DFT results

Cu2SiGeO6 (Pmm2, no. 25) by MACE-MPA-0 (machine-learned potential) (remark: doubtful: it includes the strain energy of another functional's geometry) -> energy of mixing from CuSiO3 and CuGeO3 in the Pmma structure 2.865 meV/atom